Formula	Space group	System	Functional	Result
BiCdInMg	Pmmm	-2.4% uniaxial strain along [001]	vdW-DF-C09	volume 25.0 Å³ per atom
B₂CPt₂Y	I4/mmm	-	HSE12	density of states within about 0.2 eV of the Fermi level 0.252 states/eV per atom
Ti2CN	P63/mmc	-	PBEsol+DMFT	calculated band gap 0.00 eV
Y3PSe2	P-3m1	-	vdW-DF3-opt2	density of states within about 0.2 eV of the Fermi level 0.415 states/eV per atom